First-principles data

| Compound | Space group | Functional | Result | experimental value |
|---|---|---|---|---|
| Sr$_{5}$BiNi$_{2}$O$_{10}$ | I4/mmm, #139 | DFT-r2SCAN | density 6.23 g/cm³; energy above competing phases 45 meV/atom; cohesive energy 4.92 eV/atom; states at Fermi level 0.06 per eV per atom | - |
| CsAuO$_{2}$ | Pnma, #62 | DFT-PBE | formation energy -0.81 eV per atom | - |
| K$_{2}$CoMnS$_{4}$ | P2/c, #13 | DFT-r2SCAN | calculated least direct gap 0.32 eV | - |
| LaCuOSe | P4/nmm, #129 | an optimally tuned hybrid (PBE-based) | tuned share of exact exchange at short range 28.4 %; spread of the Wannier function that it's tuned on 2.71 Å² | - |
| Sr$_{2}$SbI | R-3m, #166 | DFT-HSE06 | calculated band gap 1.81 eV | - |
| TaO$_{2}$Br | Cmcm, #63 | DFT-HSE06 | calculated band gap 2.81 eV | - |
| SrV$_{2}$H$_{6}$ | Fd-3m, #227 | DFT-r2SCAN | largest atomic moment 1.50 μB; magnetisation 0.00 T; lead of parallel spins over the best other order -429 meV per magnetic atom | - |
| Si$_{3}$H$_{8}$O(OH)$_{2}$ | P1, #1 | DFT-HSE06 | calculated least direct gap 7.01 eV | - |
| KNiCl3 | Pm-3m | r2SCAN+U+rVV10 | density 3.07 g/cm³ | - |
| LaYOs4B4 | F222 | DFT-r2SCAN | formation energy -0.52 eV per atom | - |
| KOsO$_{3}$F$_{3}$ | R3, #146 | r2SCAN+rVV10 | net magnetic moment 0.00 μB per atom | - |
| La$_{2}$CuSbS$_{5}$ | Ima2, #46 | r2SCAN+rVV10 | formation energy -1.43 eV per atom | - |
| SrCoSiO$_{5}$ | P-1, #2 | r2SCAN+U | volume 11.5 Å³ per atom | - |
| MnTe | Pnma, #62 | r2SCAN+rVV10 | formation energy -0.52 eV per atom | MnTe (P63/mmc): formation enthalpy -0.577 eV/atom (298 K, calorimetry) |
| ZrTaRu$_{2}$ | Fm-3m, #225 | DFT-r2SCAN | volume 16.5 Å³ per atom | - |
| PaCu$_{2}$Ge$_{2}$ | C2/m, #12 | DFT-r2SCAN | shear modulus 57.9 GPa; Young's modulus 150 GPa | - |